Computed values

[DFT (LDA)] Ga2GeTe (I-42d), at 4 GPa (remark: without LO-TO splitting): top optical phonon = 316 cm-1
[SevenNet-l3i5 (machine-learned potential)] V3Cr (P4/mmm, no. 123), on the lattice of Ta3Cr (remark: without LO-TO splitting): top optical phonon = 147 cm-1
[DFT (LDA)] V2MoCr (Fm-3m, no. 225) (remark: without LO-TO splitting): top optical phonon = 314 cm-1
[DFT-PBEsol] MoRuNiAl (F-43m, no. 216) (remark: without LO-TO splitting): top optical phonon = 310 cm-1